{"formula": "Zn_Hf point defect close to the interface of amorphous HfO2 on amorphous InGaZn4O7", "case": "site in the amorphous HfO2 film, 1.1 Å off interface 2, CN = 6 (O)", "xc": "HSE06 hybrid DFT", "remark": "one site in one model; involves a charge at which the stack's own anions bond to each other; not converged with the cell's size; this method missed its lab check", "thermodynamic charge-state transition energy (0/-2) measured from the valence band top of amorphous InGaZn4O7 [eV]": 1.36, "trap depth below the conduction band of amorphous InGaZn4O7, 0/-2 transition [eV]": 1.11, "thermodynamic charge-state transition energy (0/-2) measured from the valence band top of amorphous HfO2 [eV]": 1.35, "trap depth below the conduction band of amorphous HfO2, 0/-2 transition [eV]": 4.20}